Simulation summary

[DFT-r2SCAN] TiCrH4 [C2/m]: density = 4.21 g/cm³, cohesive energy = 3.11 eV/atom, states at Fermi level = 0.36 per eV per atom
[DFT-r2SCAN] RaBaPo2 [R-3m]: density = 6.66 g/cm³, energy above competing phases = 2 meV/atom, cohesive energy = 3.79 eV/atom